Simulation summary

Q: What does DFT-LDA give for tetragonal Na2MoF5 (space group P4/mmm, No. 123) (remark: not the ground state)?
A: The softest optical mode frequency at q = 0 (negative if unstable) is -139.3 1/cm.